formula, symmetry, case, method, remark, result
SrRuCoAs2, I-4m2, "Ba substituting for Sr, 1 in 5", r²SCAN+SOC, -, average DOS within approximately ±0.4 eV of the Fermi level 0.423 states/eV per atom
Pd3AuTe8, C2/m, "neutral Te vacancy (site 3 of 3), 36-atom cell", r2SCAN, -, average DOS within approximately ±0.4 eV of the Fermi level 0.479 states/eV per atom
Pd₃Ni, P4/mmm, "neutral palladium vacancy (V_Pd) (next to 4 Ni and 8 Pd), periodic cell with 32 atoms", r2SCAN, -, average DOS within approximately ±0.4 eV of the Fermi level 0.981 states/eV per atom; spin polarisation in the vicinity of the Fermi level -36.93 %; total magnetization of the cell 13.89 μB; highest spin magnetic moment among all atomic sites 1.127 μB
Sc2HfN2, R-3m, -, r2SCAN, -, average DOS within approximately ±0.4 eV of the Fermi level 0.526 states/eV per atom
YNiAl₄, P2₁/m, -, PBEsol, -, average DOS within approximately ±0.4 eV of the Fermi level 0.313 states/eV per atom
Pd₃Bi₂MnO₈, P-1, "antimony dopant on a bismuth site (Sb_Bi), substituted fraction x = 1/4", HSE06, -, average DOS within approximately ±0.4 eV of the Fermi level 0.026 states/eV per atom; spin polarisation in the vicinity of the Fermi level 47.49 %; total magnetization of the cell 6 μB; highest spin magnetic moment among all atomic sites 2.848 μB
La₆AsP₂Te₃, P-1, "neutral phosphorus interstitial (Pᵢ), periodic cell with 36 atoms", r2SCAN, -, average DOS within approximately ±0.4 eV of the Fermi level 0.404 states/eV per atom
Ti4AuAg, P4/mmm, "neutral Ti vacancy (next to 4 Ag and 8 Ti), 24-atom cell", r2SCAN, -, average DOS within approximately ±0.4 eV of the Fermi level 0.793 states/eV per atom
Co₆AgCu₇, Amm2, "platinum dopant on a cobalt site (Pt_Co) (site 3 of 6), 16.7% Pt substitution", LDA, -, average DOS within approximately ±0.4 eV of the Fermi level 0.800 states/eV per atom; spin polarisation in the vicinity of the Fermi level -46.12 %; total magnetization of the cell 7.447 μB; highest spin magnetic moment among all atomic sites 1.534 μB
Y₂IrNiB₂N₂, P-4m2, "neutral yttrium interstitial (Yᵢ), periodic cell with 32 atoms", PBEsol, -, average DOS within approximately ±0.4 eV of the Fermi level 0.299 states/eV per atom
CuPSe, Pnma, -, HSE06, -, average DOS within approximately ±0.4 eV of the Fermi level 0.094 states/eV per atom
Hf₄NiGe₄, C2/m, -, PBEsol, -, average DOS within approximately ±0.4 eV of the Fermi level 0.442 states/eV per atom
TiPtSe₃Te, P3m1, "neutral selenium vacancy (V_Se) (site 1 of 3), periodic cell with 24 atoms", optB86b-vdW, "doubtful: the average over energy may be far from the value at the Fermi level itself, and can even change the other way", average DOS within approximately ±0.4 eV of the Fermi level 0.560 states/eV per atom
Cu₆Zn₅Ge, P2/m, "nickel dopant on a copper site (Ni_Cu) (next to 4 Cu, 2 Ge and 6 Zn), substituted fraction x = 1/12", r²SCAN+rVV10, -, average DOS within approximately ±0.4 eV of the Fermi level 0.236 states/eV per atom
Ti3Ir2Sn3, P-62m, "Hf substituting for Ti, 1 in 9", PBEsol, -, average DOS within approximately ±0.4 eV of the Fermi level 0.710 states/eV per atom
Pt2Se3, C2/m, "neutral Pt vacancy (next to 6 Se), 30-atom cell", r²SCAN+D3(BJ), -, average DOS within approximately ±0.4 eV of the Fermi level 0.439 states/eV per atom